* H/Ru(0001) (1 ML, fcc hollow), surface Ru atom (bonded to 3 H and 9 Ru, and to Si of the adsorbate; 0.1 Å above the adsorbate-free surface's top heavy atom) beside intact adsorbed SiH3(NEt2), coverage 0.99 per nm²: RPBE ΔSCF on r2SCAN+rVV10 geometries (remark: its lab check passed, but had no case like this) BE(Ru 3d5/2) relative to the Fermi edge with single-line experimental calibration 279.75 eV, Ru 3d5/2 BE shift from the substrate signal -0.25 eV